DFT results

According to r2SCAN, a (10-11)-oriented surface of D019 WIr<sub>3</sub> [P6<sub>3</sub>/mmc, No. 194] (film 16.1 angstroms in thickness) has a surface energy γ of 3.46 J m-2.
According to HSE06, Ca<sub>3</sub>MgC<sub>6</sub> [Pm, No. 6] has an average nearest-neighbor distance around Mg (CN = 5) of 2.418 angstrom and an average nearest-neighbor distance around Ca (CN = 5) of 2.551 angstrom.
According to MACE-MPA-0 (machine-learned potential), SrSbAsO6 [P312] (remark: without LO-TO splitting) has a maximum zone-center phonon frequency (no LO-TO splitting) of 672 1/cm.
At the vdW-DF3-opt2 level, a (0 0 1)-oriented surface of delta-Cr (film 8.4 angstroms in thickness) shows a DOS within ~0.2 eV of E<sub>F</sub> of 1.333 states/eV per atom.
At the HSE06 level, a neutral carbon monovacancy in Al<sub>4</sub>CN<sub>2</sub>O [I-42m, No. 121] (supercell size: 40 atoms) shows a theoretical maximum gap around the Fermi energy of 2.095 eV, a theoretical energy of the lowest unoccupied state relative to the highest occupied state of 0.745 eV, a total magnetization of the cell of 2 μB and a maximum spin magnetic moment on a single atom of 0.070 μB.
At the HSE06 level, substitutional lead on the indium site in a sheet of InSbSe<sub>3</sub> (1 in every 4 substituted) (remark: doubtful: it includes the strain energy of another functional's geometry) shows a substitutional energy of 0.94 eV.
According to r2SCAN+rVV10, La<sub>2</sub>CoRhO<sub>6</sub> [R-3, No. 148] has a magnetic moment per atom of 0.40 μB/atom.
At the SevenNet-0 (machine-learned potential) level, La<sub>2</sub>Ni<sub>2</sub>Ag [P4/mbm, No. 127] shows a Hill shear modulus of 14.14 GPa, a Hill-averaged Young's modulus of 39.91 GPa, an elastic tensor component C<sub>11</sub> of 94.69 GPa, an elastic tensor component C<sub>12</sub> of 66.05 GPa, an elastic tensor component C<sub>13</sub> of 64.63 GPa and an elastic tensor component C<sub>33</sub> of 94.07 GPa.
At the vdW-DF-cx level, CoAu<sub>2</sub>Ga<sub>2</sub> [P3m1, No. 156] shows a magnetic moment per atom of 0.17 μB/atom.
At the HSE06 level, PbC<sub>2</sub>N<sub>2</sub>S<sub>2</sub> [C2/c, No. 15] shows a theoretical maximum gap around the Fermi energy of 3.546 eV and a theoretical energy of the lowest unoccupied state relative to the highest occupied state of 3.546 eV.
According to HSE12s, Hf<sub>5</sub>VNb<sub>2</sub>Co<sub>4</sub> [I4/mmm, No. 139] has a theoretical band gap of 0.00 eV.
At the r2SCAN level, Ni substituting for B in CuBS2 [I-42d] (1 in 10) shows a total magnetization of the cell of 2.98 μB and a maximum spin magnetic moment on a single atom of 1.263 μB.